{"compound": "tetragonal InGa2AlAs4", "space_group": "P-42m, #111", "system": "Sn-for-In substitution, 1 in 4", "method": "SCAN+rVV10", "remark": "doubtful: it includes the strain energy of another functional's geometry", "energy of substitution [eV]": 1.4}
{"compound": "orthorhombic Sr2CuO3", "space_group": "Immm, #71", "system": "Na-for-Sr substitution, 1 in 10", "method": "r²SCAN", "energy of substitution [eV]": 2.9}
{"compound": "AgHg2AlS4", "space_group": "I-42m", "system": "In substituting for Hg, 1 in 8", "method": "HSE06", "remark": "doubtful: it includes the strain energy of another functional's geometry", "energy of substitution [eV]": 0.1}
{"compound": "monoclinic Sc3PdAg3O8", "space_group": "C2/m, #12", "system": "Cu-for-Ag substitution (site 2 of 2), 1 in 6", "method": "r²SCAN+D3(BJ)", "energy of substitution [eV]": -0.2}
{"compound": "CrFe2AlB4", "space_group": "Pmmm", "system": "Ga substituting for Al, 1 in 4", "method": "PBEsol", "energy of substitution [eV]": 0.7}
{"compound": "RbAuTe", "space_group": "P63/mmc", "system": "Ba substituting for Rb, 1 in 8", "method": "PBEsol", "remark": "doubtful", "energy of substitution [eV]": -0.8}
{"compound": "tetragonal SnGe11", "space_group": "P-4m2, #115", "system": "P-for-Ge substitution (site 1 of 6), 1 in 44", "method": "SevenNet-0 (machine-learned potential)", "energy of substitution [eV]": 0.0}
{"compound": "orthorhombic Cu3SbS4", "space_group": "Pmn21, #31", "system": "Si-for-S substitution (site 3 of 3), 1 in 16", "method": "PBEsol", "energy of substitution [eV]": 1.5}